Simulation summary

At the SOGGA11 level, Co2NiPd11Sb2 (space group I4/mmm) (remark: doubtful: it includes the strain energy of another functional's geometry) shows an energy of mixing from CoNi6Sb and CoPd6Sb in the P4/mmm structure of -12.67 meV/atom.